Calculated properties

When ZrPtAl (P-62m) is calculated with r²SCAN+rVV10, the bulk modulus B$_0$ is 169 GPa.